Calculated properties

Within transition-state theory on HSE06-D3(BJ)//r2SCAN+rVV10, the reaction N-H* + Ru(EtCp)2 → N-Ru(EtCp)* + EtCpH (Ru(EtCp)2 = bis(ethylcyclopentadienyl)ruthenium) at a full inhibitor layer of acetic acid (bound by AcOH + NH2* → C2H3O2* + NH3; 4.3 per nm²), less one molecule per cell, on amorphous Si3N4 film surface with NH2 and NH site densities of 4.3 and 4.3 nm⁻², respectively (lateral cell area 1.16 nm², under 10 Pa of gas) (remark: not checked against measurements; its edge-sharing tetrahedra may be unusually reactive; one patch of a glass that a learned potential made; the separated products may be too high; the slab has a lower form; with estimated vibrations) is found to have an Arrhenius activation energy for desorption of the gaseous product at 250 °C of 1.09 eV and a log10 of the first-order rate constant for desorption of the gaseous product in s⁻¹ at 250 °C of 7.9.